First-principles data

We ran LAK on BeSiP2 [#122] and found that its magnetic moment is 0.0 μB/atom. When CuIn2GeO6 [C2/m] is calculated with r2SCAN, the magnetic moment is 0.0 μB/atom. We ran r2SCAN+rVV10 on SnIrTeSe6 [#2] and found that its magnetic moment is 0.0 μB/atom. When CuSc3O5 [Pm] is calculated with r2SCAN, the magnetic moment is 0.0 μB/atom. We ran r2SCAN+U on Ni2MoO6 [#2] (remark: the magnetic order is undecided) and found that its magnetic moment is 0.4 μB/atom. When Na2WTcO6 [#14] is calculated with r2SCAN+U, the magnetic moment is 0.0 μB/atom. When In4Os3TcO14 [#166] is calculated with r2SCAN, the magnetic moment is 0.0 μB/atom. When LiFeAs [#129] is calculated with PBEsol, the magnetic moment is 0.0 μB/atom. When V2O5 [#63] is calculated with r2SCAN+rVV10, the magnetic moment is 0.0 μB/atom. We ran r2SCAN+rVV10 on Rb3SbTe4 [Cmc21] and found that its magnetic moment is 0.0 μB/atom. We ran HSE06 on K6PbMgSc4S12 [#10] and found that its magnetic moment is 0.0 μB/atom. When Co6Ni4Pd3Cu11 [#10] is calculated with r2SCAN (remark: the magnetic order is undecided), the magnetic moment is 0.6 μB/atom. When CsNaLaTaO5 [#129] is calculated with r2SCANh, the magnetic moment is 0.0 μB/atom. When LuBi3O6 [#148] is calculated with HSE06, the magnetic moment is 0.0 μB/atom. We ran r2SCAN+rVV10 on Rb6Hg3PbSn2 [#63] and found that its magnetic moment is 0.0 μB/atom. When YMn2GeC [#63] is calculated with r2SCAN, the magnetic moment is 0.0 μB/atom. We ran r2SCANh on Cu2OsTaO6 [R-3] and found that its magnetic moment is 0.0 μB/atom. We ran r2SCAN+rVV10 on LaAlSiS5 [Pna21] and found that its magnetic moment is 0.0 μB/atom. When Bi2Ge2S5 [Pm] is calculated with r2SCAN+rVV10, the magnetic moment is 0.0 μB/atom. We ran r2SCAN+U on CuNi2PtO5 [#12] and found that its magnetic moment is 0.1 μB/atom. We ran r2SCAN+U+rVV10 on CoHfSnO6 [#2] and found that its magnetic moment is 0.0 μB/atom. When Ag2HfSiO5 [#33] is calculated with r2SCAN+rVV10, the magnetic moment is 0.0 μB/atom. When MgScCl4 [#164] is calculated with r2SCAN+rVV10 (remark: the magnetic order is undecided), the magnetic moment is 0.0 μB/atom. We ran r2SCAN on Ba2CrMn3P4 [#132] (remark: the magnetic order is undecided) and found that its magnetic moment is 0.0 μB/atom. We ran r2SCAN on Ta2NiH3 [#33] and found that its magnetic moment is 0.0 μB/atom. We ran r2SCAN on TcMn4OsZn2C [#47] and found that its magnetic moment is 1.4 μB/atom. When Ca2GaZr2N5 [#156] is calculated with r2SCAN, the magnetic moment is 0.0 μB/atom. We ran r2SCAN+rVV10 on CoMn2S3 [#36] and found that its magnetic moment is 0.0 μB/atom. When Mg2Sc2O5 [#10] is calculated with r2SCAN, the magnetic moment is 0.0 μB/atom. When BiCuO2F [#99] is calculated with r2SCAN, the magnetic moment is 0.0 μB/atom. We ran r2SCAN+U on NiWSiO6 [P2] and found that its magnetic moment is 0.0 μB/atom. We ran r2SCAN on TaMo2C2 [#14] and found that its magnetic moment is 0.0 μB/atom.